First-principles data

Compound; Symmetry; System; Functional; Result
orthorhombic W2MoS9; Cmmm; at 1 GPa; r2SCAN meta-GGA; "d_max from Mo to its first coordination shell 2.339 Å; volume change -1.290 %"
monoclinic ordered NbMoSe2.5Te1.5; Pm; uniaxial [001] strain of +1.6%; PBE+D3(BJ); "d_max from Mo to its first coordination shell 2.723 Å; strain averaged over the two transverse directions -0.277 %"
orthorhombic TiMo3N2; Imm2; -; DFT (PBE); d_max from Mo to its first coordination shell 2.139 Å
W2MoSi6; C222; -; r2SCAN meta-GGA; d_max from Mo to its first coordination shell 2.677 Å
orthorhombic ordered W0.25Mo0.75N; Fmm2; -; DFT (PBEsol); d_max from Mo to its first coordination shell 2.194 Å
orthorhombic TaMoGeSi3; Amm2; (001) plane strained biaxially by -0.75%; DFT (PBEsol); "d_max from Mo to its first coordination shell 2.694 Å; out-of-plane strain normal to (001) 0.331 %"
orthorhombic VMoGeSi3; Amm2; -; r2SCAN meta-GGA; d_max from Mo to its first coordination shell 2.704 Å
monoclinic ordered CdW0.5Mo0.5O4; P2; uniaxial [001] strain of +1.2%; DFT (PBEsol); "d_max from Mo to its first coordination shell 1.912 Å; strain averaged over the two transverse directions -0.438 %"
orthorhombic ordered W0.5Mo0.5O3; Imma; (100) plane strained biaxially by +0.5%; r2SCAN meta-GGA; "d_max from Mo to its first coordination shell 1.906 Å; out-of-plane strain normal to (100) -0.065 %"
WMo3S8; Imm2; -1.5% biaxial strain in the (010) plane; PBE+D3(BJ); "d_max from Mo to its first coordination shell 2.395 Å; out-of-plane strain normal to (010) 0.525 %"
orthorhombic ordered W0.5Mo0.5N; Pmm2; uniaxial [100] strain of +1.5%; r2SCAN meta-GGA; "d_max from Mo to its first coordination shell 2.226 Å; strain averaged over the two transverse directions -0.356 %"
orthorhombic MoP2; Cmc2_1; -; r2SCAN meta-GGA; d_max from Mo to its first coordination shell 2.510 Å
orthorhombic TaMoSe4; Pmmn; (010) plane strained biaxially by +1.5%; PBE+D3(BJ); "d_max from Mo to its first coordination shell 2.557 Å; out-of-plane strain normal to (010) -0.646 %"
Zr4Ti2NbMoSi8; Cm; -0.8% uniaxial strain along [010]; DFT (PBE); "d_max from Mo to its first coordination shell 2.796 Å; strain averaged over the two transverse directions 0.252 %"
monoclinic ReMoN2O2; Pc; at 2 GPa; DFT (PBE); "d_max from Mo to its first coordination shell 2.143 Å; volume change -0.740 %"
orthorhombic TiMoCo2Si2; Pmc2_1; at 4 GPa; DFT (PBEsol); "d_max from Mo to its first coordination shell 2.837 Å; volume change -1.647 %"
MoCr3O8; P2/m; -0.8% uniaxial strain along [001]; DFT (PBEsol); "d_max from Mo to its first coordination shell 1.997 Å; strain averaged over the two transverse directions 0.305 %"
MoW3S8; Imm2; -1.2% uniaxial strain along [001]; PBE+D3(BJ); "d_max from Mo to its first coordination shell 2.401 Å; strain averaged over the two transverse directions 0.208 %"
monoclinic ordered W0.5Mo0.5Se0.25Te1.75; Pm; uniaxial [010] strain of -0.5%; rev-vdW-DF2; "d_max from Mo to its first coordination shell 2.747 Å; strain averaged over the two transverse directions 0.100 %"
orthorhombic NbMoAl4; F222; at 5 GPa; DFT (PBE); "d_max from Mo to its first coordination shell 2.849 Å; volume change -3.523 %"
Mo5B6; Cmmm; +1% biaxial strain in the (010) plane; DFT (PBEsol); "d_max from Mo to its first coordination shell 2.481 Å; out-of-plane strain normal to (010) -0.740 %"
monoclinic ordered Si0.25Ge1.75Mo; Pm; (001) plane strained biaxially by +1.5%; r2SCAN meta-GGA; "d_max from Mo to its first coordination shell 2.862 Å; out-of-plane strain normal to (001) -0.709 %"
W3Mo2C5; Cm; +1.5% biaxial strain in the (100) plane; DFT (PBEsol); "d_max from Mo to its first coordination shell 2.227 Å; out-of-plane strain normal to (100) -0.840 %"
orthorhombic NbWMo2Se8; Pmm2; -; PBE+D3(BJ); d_max from Mo to its first coordination shell 2.535 Å